Task: estimate the r²SCAN+rVV10 result for Tl₃ZnCl₅ (space group Fm3̄m, No. 225).
Answer: calculated band gap Eg 3.84 eV

Task: estimate the derived from G0W0@HSE06 result for KZnP (space group P6₃/mmc, No. 194).
Answer: band gap increase from HSE06 to G0W0 0.38 eV